non-crystalline As$_{2}$Se$_{3}$, one H2O molecule, diffusion bottleneck in a single cell, its center 2.18 Å from the closest atom of the guest-free glass, closest contact d(H–Se) = 2.28 Å
functional: r2SCAN+rVV10
remark: a learned potential made the glass
length of the diffusive jump over the energy barrier: 2.8 Å
maximum net displacement of a glass atom in the jump over the barrier: 1.0 Å
barrier height of that single hop above the higher of its two minima, at coarser numerical settings: 0.09 eV
E$_{TS}$ − E(deeper site) for that single hop at coarser settings: 0.24 eV

densified glassy SiO$_{2}$, one NO molecule, at one cell's bottleneck, in a ring of 10 Si and 10 O atoms, centred 2.04 Å from the nearest atom of the undisturbed glass, closest contact N to O 2.23 Å
functional: r2SCAN+rVV10
remark: the glass is a bond-switching model; the search can miss sites where the gas takes an electron or reacts
length of the diffusive jump over the energy barrier: 4.5 Å
maximum net displacement of a glass atom in the jump over the barrier: 0.5 Å
barrier height of that single hop above the higher of its two minima, at coarser numerical settings: 0.09 eV
E$_{TS}$ − E(deeper site) for that single hop at coarser settings: 1.53 eV